## GaAlSb2 (C2/m), +2% biaxial strain in the (001) plane
DFT (r2SCAN) results
remark: doubtful: the k-mesh, or the interpolation on it, may be too coarse
electronic density of states near the Fermi level (within about 0.2 eV): 0.346 states/eV per atom
mean Fermi speed: 9.714 10⁵ m/s

## MgPb2S2Se (P-3m1), ε_biax = +3% in the (0001) plane
r2SCAN+rVV10 results
volume per atom: 24.9 Å^3/atom